We ran r2SCAN with HSE06 band edges on a cerium-on-zirconium substitution ($\mathrm{Ce_{Zr}}$) in polar orthorhombic zirconium dioxide (at the chemical potential limit most favorable to the defect) (remark: further charges may be stable) and found that its E$_{form}$ at the VBM (q = 0) is 0.66 eV and its E$_{form}$ at the VBM (q = -1) is 4.34 eV.